Calculated properties

beta-Ge$_{3}$N$_{4}$, (0001) slab, 6.1 Å thick film by DFT (PBE) (remark: doubtful: it includes the strain energy of another functional's geometry) => surface energy σ 1.87 J/m^2
TaWSe$_{3}$Te (P3m1, no. 156), neutral Te interstitial, supercell size: 24 atoms, reference: pure elements by PBE+D3(BJ) => E$_{form}$ 2.91 eV
Al$_{2}$InAs$_{2}$Sb (P3m1, no. 156) by DFT (r2SCAN) => calculated occupied-unoccupied gap 0.158 eV
Pb$_{3}$S$_{2}$Se (P-3m1, no. 164), As at the S position, 1/8 substitution by PET-MAD-S 1.6 (machine-learned potential) => substitution energy E$_{sub}$ 1.46 eV